We ran r2SCAN on cesium potassium indium chloride (Cs₂KInCl₄) (space group P2/m) and found that its mean distance from Cl to its 6 nearest neighbours is 3.338 Å. We ran r2SCAN on Fr2K2BrCl3 (space group Pm) and found that its mean distance from Cl to its 6 nearest neighbours is 3.389 Å and its mean distance from Br to its 6 nearest neighbours is 3.463 Å. When potassium sodium thallium chloride (KNa₂TlCl₄) (space group P2/m) is calculated with HSE06, the mean distance from Cl to its 6 nearest neighbours is 3.030 Å. We ran r2SCAN on cesium rubidium indium chloride (CsRb₂InCl₄) (space group P2/m) and found that its mean distance from Cl to its 6 nearest neighbours is 3.332 Å. We ran HSE06 on Rb2NaInCl4 (space group P2/m) and found that its mean distance from Cl to its 6 nearest neighbours is 3.199 Å. We ran r2SCAN on Fr₃HBrCl (space group C2/m) and found that its mean distance from Cl to its 6 nearest neighbours is 3.595 Å and its mean distance from Br to its 6 nearest neighbours is 3.663 Å. We ran HSE06 on Li₄CuNBrCl (space group Imm2) and found that its mean distance from Cl to its 6 nearest neighbours is 2.590 Å.